tetragonal TiMnIrCu [P42/mmc] by PBEsol → min. optical phonon freq. at Γ (imag. as negative) 107.5 cm-1
orthorhombic B6NP5 [Pmm2] by GFN1-xTB (tight binding) → min. optical phonon freq. at Γ (imag. as negative) 170.1 cm-1
urea phase IV (CH4N2O) by rVV10 (remark: doubtful) → min. optical phonon freq. at Γ (imag. as negative) 107.8 cm-1
tetragonal Mn4NO [I41md] by PBEsol (remark: not the ground state) → min. optical phonon freq. at Γ (imag. as negative) -52.51 cm-1
cubic Y2Si2O7 (YPS) [Fd-3m] by PBEsol → min. optical phonon freq. at Γ (imag. as negative) 74.87 cm-1
TaW6Al [R-3m] by PET-OMat-S (machine-learned potential) → min. optical phonon freq. at Γ (imag. as negative) 100.9 cm-1
rhombohedral La2SiBr2 [R-3m] by optB88-vdW → min. optical phonon freq. at Γ (imag. as negative) 66.24 cm-1
trigonal ScTlS2O8 [P-3m1] by MACE-MPA-0 (machine-learned potential) → min. optical phonon freq. at Γ (imag. as negative) -70.13 cm-1
Pb2Sn4MgCdTe8 [Fmmm] by PET-MAD-S 1.6 (machine-learned potential) → min. optical phonon freq. at Γ (imag. as negative) -44.08 cm-1
orthorhombic Fe4Cu3Pt2 [Imm2] by EAM (force field) (remark: doubtful: it relaxed to a cell whose proportions differ from the given one's by over 8%) → min. optical phonon freq. at Γ (imag. as negative) 81.21 cm-1
cubic FeNi2Sb [Fm-3m] by PBEsol (remark: not the ground state) → min. optical phonon freq. at Γ (imag. as negative) 136.5 cm-1
Sr5LaN4 [C2/m] by PET-MAD-S 1.6 (machine-learned potential) → min. optical phonon freq. at Γ (imag. as negative) 43.85 cm-1
tetragonal TlTe (thallium monotelluride) [I4/mcm] by MACE-MPA-0 (machine-learned potential) → min. optical phonon freq. at Γ (imag. as negative) 13.41 cm-1
rhombohedral TiInF6 [R-3] by r2SCAN → min. optical phonon freq. at Γ (imag. as negative) -885.1 cm-1
tetragonal NbFe2Ni5 [I4/mmm] by r2SCAN → min. optical phonon freq. at Γ (imag. as negative) 107.7 cm-1
tetragonal CdSn4S5 [I4/mmm] by PET-MAD-S 1.6 (machine-learned potential) → min. optical phonon freq. at Γ (imag. as negative) -112.4 cm-1